Simulation summary

antipolar orthorhombic (Pbca) HfO2 with Al on 3.12% of the cation sites and Ta on 3.12% of the cation sites, stress-free, one quasi-random Hf30AlTaO64 cell by r2SCAN+rVV10 (remark: not checked against measurements) -> E − E_Pca2_1 -14.6 meV per formula unit
Sc-doped tetragonal (P42/nmc) ZrO2 with Sc on 6.25% of cation sites and compensating vacancies on 1.56% of O sites, stress-free, one quasi-random Zr30Sc2O63 cell by r2SCAN+rVV10 (remark: this method missed its lab check) -> E − E_Pca2_1 9.7 meV per formula unit
tetragonal (P42/nmc) Hf0.5Zr0.5O2 with C on 3.12% of the cation sites, stress-free, one quasi-random Zr16Hf15CO64 cell by PBEsol (remark: the same calculation in r2SCAN+rVV10 missed its lab check; the tetragonal cell is distorted, and is tetragonal only on average) -> E − E_Pca2_1 37.4 meV per formula unit
Gd-doped tetragonal (P42/nmc) HfO2 with Gd on 12.5% of cation sites and compensating vacancies on 3.12% of O sites, stress-free, one quasi-random Hf28Gd4O62 cell by PBEsol (remark: the same calculation in r2SCAN+rVV10 missed its lab check; the tetragonal cell is distorted, and is tetragonal only on average) -> E − E_Pca2_1 -13.4 meV per formula unit
W:Hf0.5Zr0.5O2, monoclinic P21/c, with W on 12.5% and compensating vacancies on 6.25% of the cation sites, stress-free, one quasi-random Zr14Hf12W4O64 cell by PBEsol (remark: not checked against measurements; the polar phase is strongly distorted) -> E − E_Pca2_1 -71.0 meV per formula unit
non-polar orthorhombic (Pbcn) Hf0.5Zr0.5O2 with In on 12.5% of the cation sites and Ta on 12.5% of the cation sites, stress-free, one quasi-random Hf12Zr12In4Ta4O64 cell by HSE06 on r2SCAN+rVV10 geometries (remark: not checked against measurements) -> E − E_Pca2_1 -32.0 meV per formula unit
Zr-doped antipolar orthorhombic Pbca HfO2 with 75% of the cation sites occupied by Zr, stress-free, one quasi-random Zr24Hf8O64 cell by r2SCAN+rVV10 (remark: not checked against measurements) -> E − E_Pca2_1 -15.3 meV per formula unit
Nd-doped tetragonal (P42/nmc) ZrO2 with Nd on 12.5% of cation sites and compensating vacancies on 3.12% of O sites, stress-free, one quasi-random Zr28Nd4O62 cell by PBEsol (remark: the same calculation in r2SCAN+rVV10 missed its lab check; the polar phase is strongly distorted) -> E − E_Pca2_1 -28.7 meV per formula unit
tetragonal (P42/nmc) ZrO2 with Sc on 6.25% of the cation sites and F on 3.12% of the anion sites, stress-free, one quasi-random Zr30Sc2O62F2 cell by HSE06 on r2SCAN+rVV10 geometries (remark: the same calculation in r2SCAN+rVV10 missed its lab check) -> E − E_Pca2_1 37.5 meV per formula unit
non-polar orthorhombic (Pbcn) HfO2 with Gd on 12.5% of the cation sites, Ti on 6.25% of the cation sites and compensating vacancies on 3.12% of the O sites, stress-free, one quasi-random Hf26Gd4Ti2O62 cell by r2SCAN+rVV10 (remark: not checked against measurements; the polar phase is strongly distorted) -> E − E_Pca2_1 117.1 meV per formula unit
Y,Ga-codoped t-Hf0.5Zr0.5O2 (P42/nmc) with 6.25% Y and 6.25% Ga on the cation sublattice and 3.12% of O sites vacant for charge compensation, stress-free, one quasi-random Hf14Zr14Y2Ga2O62 cell by LDA (remark: the same calculation in r2SCAN+rVV10 missed its lab check) -> E − E_Pca2_1 -38.0 meV per formula unit
monoclinic (P21/c) ZrO2 with Ga on 6.25% and Sc on 6.25% of cation sites and compensating vacancies on 3.12% of O sites, stress-free, one quasi-random Zr28Ga2Sc2O62 cell by PBEsol (remark: not checked against measurements; the polar phase is strongly distorted) -> E − E_Pca2_1 -44.8 meV per formula unit
monoclinic (P21/c) Hf0.5Zr0.5O2 with Al on 12.5% and Ce on 6.25% of cation sites and compensating vacancies on 3.12% of O sites, stress-free, one quasi-random Hf13Zr13Al4Ce2O62 cell by HSE06 on r2SCAN+rVV10 geometries (remark: not checked against measurements) -> E − E_Pca2_1 -62.9 meV per formula unit
(Y, Ta)-codoped t-Hf0.5Zr0.5O2 (P42/nmc) with dopants on 12.5% and 12.5% of cation sites, respectively, stress-free, one quasi-random Hf12Zr12Y4Ta4O64 cell by PBEsol (remark: the same calculation in r2SCAN+rVV10 missed its lab check) -> E − E_Pca2_1 5.5 meV per formula unit
antipolar orthorhombic (Pbca) HfO2 with Ga on 12.5% of the cation sites and Nb on 12.5% of the cation sites, stress-free, one quasi-random Hf24Ga4Nb4O64 cell by r²SCAN (remark: not checked against measurements) -> E − E_Pca2_1 21.3 meV per formula unit
La,Sc-codoped t-Hf0.5Zr0.5O2 (P42/nmc) with 3.12% La and 3.12% Sc on the cation sublattice and 1.56% of O sites vacant for charge compensation, stress-free, one quasi-random Hf15Zr15LaScO63 cell by PBEsol (remark: the same calculation in r2SCAN+rVV10 missed its lab check; the tetragonal cell is distorted, and is tetragonal only on average) -> E − E_Pca2_1 20.8 meV per formula unit
substoichiometric antipolar Pbca Hf0.5Zr0.5O2 missing 3.12% of its oxygen atoms, with the vacancies uncompensated, stress-free, one quasi-random Hf16Zr16O62 cell by HSE06 on r2SCAN+rVV10 geometries (remark: not checked against measurements) -> E − E_Pca2_1 -12.9 meV per formula unit
monoclinic (P21/c) Hf0.5Zr0.5O2 with Y on 6.25% and Ce on 3.12% of cation sites and compensating vacancies on 1.56% of O sites, stress-free, one quasi-random Zr15Hf14Y2CeO63 cell by PBEsol (remark: not checked against measurements) -> E − E_Pca2_1 -37.6 meV per formula unit
(Lu, Ta)-codoped t-ZrO2 (P42/nmc) with dopants on 12.5% and 12.5% of cation sites, respectively, stress-free, one quasi-random Zr24Lu4Ta4O64 cell by PBEsol (remark: the same calculation in r2SCAN+rVV10 missed its lab check) -> E − E_Pca2_1 7.3 meV per formula unit
Y-Nb co-doped Pbcn HfO2 (6.25 cat.% Y, 6.25 cat.% Nb), stress-free, one quasi-random Hf28Y2Nb2O64 cell by PBEsol (remark: not checked against measurements) -> E − E_Pca2_1 59.8 meV per formula unit
antipolar orthorhombic (Pbca) Hf0.5Zr0.5O2 with Sc on 6.25% of the cation sites and Ta on 6.25% of the cation sites, stress-free, one quasi-random Hf14Zr14Sc2Ta2O64 cell by LDA (remark: not checked against measurements) -> E − E_Pca2_1 -15.0 meV per formula unit
monoclinic (P21/c) Hf0.5Zr0.5O2 with Gd on 12.5% of the cation sites and Nb on 12.5% of the cation sites, stress-free, one quasi-random Hf12Zr12Gd4Nb4O64 cell by r²SCAN (remark: not checked against measurements) -> E − E_Pca2_1 -29.0 meV per formula unit
antipolar orthorhombic (Pbca) Hf0.5Zr0.5O2 with Ti on 18.8% of the cation sites, stress-free, one quasi-random Hf13Zr13Ti6O64 cell by HSE06 on r2SCAN+rVV10 geometries (remark: not checked against measurements) -> E − E_Pca2_1 6.9 meV per formula unit
antipolar o-HfO2 (Pbca) containing 6.25% La and 6.25% Sc on a cation basis plus compensating V_O on 3.12% of the O sublattice, stress-free, one quasi-random Hf28La2Sc2O62 cell by r2SCAN+rVV10 (remark: not checked against measurements) -> E − E_Pca2_1 -13.4 meV per formula unit
La,Al-codoped t-HfO2 (P42/nmc) with 6.25% La and 6.25% Al on the cation sublattice and 3.12% of O sites vacant for charge compensation, stress-free, one quasi-random Hf28La2Al2O62 cell by r²SCAN (remark: the same calculation in r2SCAN+rVV10 missed its lab check; the polar phase is strongly distorted; the tetragonal cell is distorted, and is tetragonal only on average) -> E − E_Pca2_1 -39.6 meV per formula unit
antipolar o-HfO2 (Pbca) containing 6.25% Al and 3.12% Ce on a cation basis plus compensating V_O on 1.56% of the O sublattice, stress-free, one quasi-random Hf29Al2CeO63 cell by PBEsol (remark: not checked against measurements) -> E − E_Pca2_1 -9.0 meV per formula unit
monoclinic P21/c phase of HfO2 with 75% of its cations replaced by Zr plane by plane in adjacent cation planes normal to a of the polar phase, stress-free, Zr24Hf8O64 cell by LDA (remark: not checked against measurements) -> E − E_Pca2_1 -41.8 meV per formula unit
boron-doped o-HfO2 (Pbcn), dopant content 12.5% of cation sites, compensating oxygen-vacancy content 3.12% of oxygen sites, stress-free, one quasi-random Hf28B4O62 cell by HSE06 on r2SCAN+rVV10 geometries (remark: not checked against measurements) -> E − E_Pca2_1 49.2 meV per formula unit
antipolar orthorhombic (Pbca) Hf0.5Zr0.5O2 doped with 3.12 cat.% Ba, charge-compensated by oxygen vacancies on 1.56% of the O sites, stress-free, one quasi-random Zr16Hf15BaO63 cell by r2SCAN+rVV10 (remark: not checked against measurements) -> E − E_Pca2_1 -17.1 meV per formula unit
P21/c Hf0.5Zr0.5O2 with N substituting on 9.38% of anion sites, charge-balanced by O vacancies at 4.69% site concentration, stress-free, one quasi-random Hf16Zr16O55N6 cell by r2SCAN+rVV10 (remark: not checked against measurements; a more distorted form of the stress-free polar phase is lower) -> E − E_Pca2_1 -58.3 meV per formula unit
HfO2:In (18.8 cat%) in the monoclinic P21/c phase with compensating V_O on 4.69% of sites, stress-free, one quasi-random Hf26In6O61 cell by LDA (remark: not checked against measurements) -> E − E_Pca2_1 -37.2 meV per formula unit
monoclinic (P21/c) ZrO2 with Y on 6.25% and Ce on 3.12% of cation sites and compensating vacancies on 1.56% of O sites, stress-free, one quasi-random Zr29Y2CeO63 cell by r²SCAN (remark: not checked against measurements) -> E − E_Pca2_1 -30.5 meV per formula unit